Li₅Sr₂Pd₅ (Pmmm) by DFT (r2SCAN) => B0 55 GPa